Computed values

SCAN+rVV10 gives Cu2CaSiTe4 (I-42m) a formation energy of -0.40 eV/atom.
r²SCAN gives Al2Ga2Lu3N7 (R3m, #160) a formation energy of -1.19 eV/atom.
PET-OMat-S (machine-learned potential) gives Ag2Ga3Y2 (C2/m, #12) a formation energy of -0.45 eV/atom.
HSE predicts that CGeSn (I-4m2, #119) (remark: doubtful: it includes the strain energy of another functional's geometry) has a formation energy of 0.75 eV/atom.
GGA-PBEsol gives CdHfMgZn (Cm, #8) a formation energy of -0.10 eV/atom.
HSE gives Cd3STe2 (P3m1, #156) a formation energy of -0.60 eV/atom.
MACE-MPA-0 (machine-learned potential) gives PbS2 (Fm-3m, #225) a formation energy of 0.17 eV/atom.
MACE-MPA-0 (machine-learned potential) predicts that Ga2CuAgO4 (P-6m2) has a formation energy of -1.42 eV/atom.